First-principles data

| Crystal | System | Functional | Remark | Mixing energy relative to isostructural CrOBr and CrOCl sheets [meV per atom] |
|---|---|---|---|---|
| Cr4O4Br3Cl | two-dimensional (2D) nanosheet | HSEsol | doubtful: it includes the strain energy of another functional's geometry | -0.329 |
| Cr4O4BrCl3 | two-dimensional (2D) nanosheet | PBE+U | doubtful: it includes the strain energy of another functional's geometry | -0.647 |